Computed values

| compound | symmetry | system | functional | result |
|---|---|---|---|---|
| LuS | P6_3/mmc | (10-10) surface plane, 12.5 Å slab | BLYP | electronic DOS g(EF) 0.776 states/eV per atom |
| Zr2CN | P4/mmm | - | r2SCAN | electronic DOS g(EF) 0.234 states/eV per atom; average vF 8.580 10⁵ m/s |